DFT results

HfTiGe (P4/mbm), 1 + 1 superlattice
functional: DFT (LDA)
remark: doubtful: the average over energy may be far from the value at the Fermi level itself, and can even change the other way
density of states within about 0.4 eV of the Fermi level: 0.570 states/eV per atom

YCoFeGe2 (#119)
functional: DFT (PBEsol)
density of states within about 0.4 eV of the Fermi level: 0.716 states/eV per atom